Simulation summary

Calculations on an O atom (bonded to 2 In and 1 Ga; 3.60 Å from the defect) at an O vacancy (charge 0; the missing O was bonded to 3 In; nearest metals In at 1.6 Å, In at 1.8 Å, In at 2.3 Å, Ga at 3.6 Å and In at 3.8 Å) in amorphous In-Ga oxide (In:Ga = 3:1) with r²SCAN (remark: not checked against measurements; a learned potential made the glass; with the core hole its sign may differ) yield an O 1s binding energy shift without final-state effects, relative to the O average in the defect-free film of -0.08 eV and an O 1s binding energy shift in the initial-state approximation, relative to the same atom without the defect of 0.09 eV.